formula & symmetry & system & method & remark & result \\
\hline
TiTaCN & R3m & (11-20) surface, 9.2 Å film & DFT-r2SCAN & doubtful: it includes the strain energy of another functional's geometry & surface energy 3.07 J/m2 \\
MoWSeTe$_3$ & - & free-standing 2D crystal & DFT-r2SCAN & doubtful: it includes the strain energy of another functional's geometry & energy of mixing from W2SeTe3 and Mo2SeTe3 as such sheets 2.370 meV/atom \\